Calculated properties

Calculations on neutral antisite gallium on the phosphorus sublattice (next to 4 Ga) in hexagonal Ga2 In1 P3 (space group P6$_3$mc) (36-atom supercell) with r2SCAN (remark: doubtful) yield a net spin moment of the cell of 0.251 μB and a largest spin moment on one atom of 0.020 μB.